DFT results

| Formula | Symmetry | Functional | Result |
|---|---|---|---|
| eta-Zr3Zn3O | - | DFT (r2SCAN) | E_f -1.07 eV atom⁻¹ |
| K2TiO2(O2) | C222_1, no. 20 | hybrid DFT (HSE06) | average volume per atom 14.8 Å³ per atom |
| B11C3N10 | P-6m2, no. 187 | DFT (r2SCAN) | B0 127 GPa |
| Li13CuZr7N14 (lithium copper zirconium nitride) | P3, no. 143 | DFT (r2SCAN) | density 4.63 g/cc; decomposition energy (negative if stable) 23 meV/atom; cohesive energy Ec 5.01 eV atom⁻¹ |